hybrid DFT (HSE06) run on Au4Ag2ZnCd in I4/mmm finished: calculated energy band gap = 0.0 eV
SG4 run on Pb3Sn3S2Se4 in P-3m1, uniaxially strained by +1.5% along [1-100] (remark: without LO-TO splitting) finished: highest phonon wavenumber at q = 0 (without LO–TO splitting) = 224 cm⁻¹